## bare TiN(100), reaction Co(CO)3(NO) → Co(CO)3* + NO* at a full inhibitor layer of aniline (bound by aniline → C6H6N* + ½ H2; 4.5 per nm²), 1.78 nm² cell, gas at 10 Pa
transition-state theory on rev-vdW-DF2//r2SCAN+rVV10 results
remark: not checked against measurements; a higher saddle may lie on the way; no saddle was found; the product can fall back, so it assumes a further step that takes 1 s; the products lie above the transition state; with estimated vibrations
log10(r_net / s⁻¹) per site at 150 °C, competing reactions neglected: -41.1
log10(r_net / s⁻¹) per site at 250 °C, competing reactions neglected: -36.2
log10(r_net / s⁻¹) per site at 350 °C, competing reactions neglected: -32.9

## bare tungsten(110), reaction [C8H17S]* + MoCl5 → Cl* + [C8H17S]MoCl4* at a full inhibitor layer of 1-octanethiol (bound by OctSH → C8H17S* + ½ H2; 6.1 per nm²), less one molecule per cell,, slab cell with a surface area of 1.48 nm²
r2SCAN+rVV10 results
remark: not checked against measurements
ΔE_rxn (separated reactants → adsorbed products): -4.04 eV

## amorphous Al2O3 with 7.2×10¹⁴ OH/cm², reaction O-H* + SiCl4 → O-SiCl3* + HCl, A = 1.11 nm², P = 10 Pa
transition-state theory on ωB97M-V//r2SCAN+rVV10 results
remark: r2SCAN+rVV10 missed its lab check on sticking probabilities; a lower path may exist; an adduct forms first, over the path's highest saddle; one patch of a glass that a learned potential made; other bonds change too; the slab has a lower form
log10 of the probability of reaction per gas-surface collision at 250 °C: -0.4

## amorphous HfO2 with 6.7×10¹⁴ OH/cm², reaction OH* + OctPO3H2 → C8H18O3P* + H2O (with further changes of bonds; OctPO3H2 = octylphosphonic acid), slab cell with a surface area of 2.39 nm²
ωB97M-V//r2SCAN+rVV10 results
remark: not checked against measurements; one patch of a glass that a learned potential made; other bonds change too
overall reaction energy, separated reactants to separated products: -2.67 eV

## bare cubic TaN(100), distorted, reaction Hf(NMe2)4 → Hf(NMe2)3* + NMe2* (Hf(NMe2)4 = tetrakis(dimethylamido)hafnium), 1.54 nm² cell
r2SCAN+rVV10 results
remark: not checked against measurements; a structure isn't fully relaxed; the ideal slab's distortion is peculiar to this cell
ΔE_rxn (separated reactants → adsorbed products): -4.38 eV

## amorphous Si3N4 with 4.3 NH2 and 4.3 NH per nm², reaction N-H* + HfCl4 → N-HfCl3* + HCl at a full inhibitor layer of (3-aminopropyl)triethoxysilane (bound by APTES → SiC9H22NO3* + H*; 1.7 per nm²), 1.16 nm² cell
optB88-vdW//r2SCAN+rVV10 results
remark: not checked against measurements; its edge-sharing tetrahedra may be unusually reactive; one patch of a glass that a learned potential made; the reference layer relaxed to a lower form; the slab has a lower form
apparent activation energy relative to the separated reactants: -0.47 eV
activation energy from the adsorbed state: 1.31 eV
ETS(inhibited) − ETS(uninhibited), each at its best site: 0.75 eV

## bare ruthenium(0001), HfCl4 adsorbed on a full inhibitor layer of imidazole (bound by imidazole → C3H3N2* + ½ H2; 4.4 per nm²), less one molecule per cell,, A = 1.57 nm², P = 10 Pa
transition-state theory on optB88-vdW//r2SCAN+rVV10 results
remark: not checked against measurements; with estimated vibrations
log10 of the equilibrium fractional coverage by the intact molecule at 250 °C, ignoring reactions: 0.0

## native oxide of molybdenum, modeled as amorphous MoO3 with 4.1 OH per nm², reaction Ru(tmm)(CO)3 → Ru(tmm)(CO)2* + CO (Ru(tmm)(CO)3 = tricarbonyl(trimethylenemethane)ruthenium) at a full inhibitor layer of butanethiol (bound by BuSH + OH* → C4H9S* + H2O; 4.1 per nm²), slab cell with a surface area of 1.46 nm²
r2SCAN+rVV10 results
remark: an unconfirmed saddle; one patch of a glass that a learned potential made
qB(reacting O, TS) from Bader charge analysis: -0.86 e
qB(reacting Ru, TS) from Bader charge analysis: 0.89 e
qB(reacting C, TS) from Bader charge analysis: 1.15 e